WCl4 [C2/m] | revPBE+D3 | spin moment of W: 0.00 μB